{"compound": "wurtzite AlN", "space_group": "P63mc", "system": "Hf on Al's site next to Hf on Al's site, charge -2", "method": "r²SCAN", "remark": "such values missed their lab check", "N 1s initial-state CLS (binding-energy scale, perfect-crystal reference) of one atom at a distance of 1.6 Å from the defect centre [eV]": -1.98, "N 1s binding-energy shift from the defect-free crystal in the initial-state approximation (average of 2 atoms 2.6 Å from the defect center) [eV]": -1.61, "N 1s binding-energy shift from the defect-free crystal in the initial-state approximation (average of 2 atoms 2.7 Å from the defect center) [eV]": -1.04, "N 1s binding-energy shift from the defect-free crystal in the initial-state approximation (average of 2 atoms 3.3 Å from the defect center) [eV]": -0.52, "N 1s binding-energy shift from the defect-free crystal in the initial-state approximation (average of 2 atoms 3.5 Å from the defect center) [eV]": -1.30}